Calculated properties

* tetragonal rutile tin(IV) oxide, Sn-site In next to Sn-site Nb (InSn–NbSn), charge +1, spin 1/2, about Cs symmetry, nucleus: In with 6 O at 2.09 to 2.28 Å, part of the defect, 2.28 Å from the atom with the most spin: HSE06 hybrid DFT (remark: the isotropic part lacks core polarization) isotropic part of the ¹¹⁵In hyperfine interaction -47.0 MHz, axial component of the ¹¹⁵In hyperfine tensor, (A∥ − a_iso)/2 -1.88 MHz
* HCHO* → HCO* + H* on EtCp-precovered Ru(0001) (1.9 EtCp/nm²), cell cross-section 1.59 nm^2: r²SCAN+rVV10//rev-vdW-DF2 (remark: the same calculation in rev-vdW-DF2 missed its lab check on clean surfaces' barriers; any barrier to entering the layer is left out) ETS − E(gas-phase reactant) -1.52 eV
* bare a-InGaZnO4, band of the Al-O stretch of O bonded to Al, Ga and Zn (mixed with the Ga-O stretch of O bonded to Al, Ga and Zn; skeletal bend at Zn bonded to five O; one mode per cell) at the reacting site before the step AlMe2* → AlMe* + Me* (earlier: AlMe3 monomer dissociates at its bond to Me), supercell cross-section 1.2 nm²: r²SCAN+rVV10 (remark: one small patch, and a learned potential made the glass) average length of the bonds undergoing the stretching vibration 1.765 angstrom, Cartesian spring constant between the bonded atoms along the internuclear axis 14.7 eV/Å², relative weight of the specified vibration in the band 43 %
* Pd diffusion along the Σ5 (310)[001] symmetric tilt grain boundary in fcc Cu: GGA-PBEsol (remark: the same calculation in r2SCAN missed its lab check) Em(Pd_Cu–V_Cu) along [001] 1.00 eV, Em(Pd_Cu–V_Cu) along [1-30] 1.20 eV, Pd interstitial/interstitialcy migration energy, [001] direction 1.17 eV, Pd interstitial/interstitialcy migration energy, [1-30] direction 1.29 eV